formula & space group & system & theory & remark & apparent carrier concentration from the magnitude of the mean Hall coefficient at 295 K [×10²² cm⁻³] & ratio of Hall mobility to mean free path (in nm) at 295 K [cm²/Vs] \\
\hline
Zr$_{3}$Hg & Pm$\bar{3}$n & r2SCAN structure & LAK + Boltzmann transport with a constant mean free path & the same calculation in r2SCAN missed its lab check & 2.23 & 1.66 \\
Pd8In2Se & P4/mmm & r2SCAN structure & r²SCAN + Boltzmann transport with a constant mean free path & this method missed its lab check & 1.20 & 1.85 \\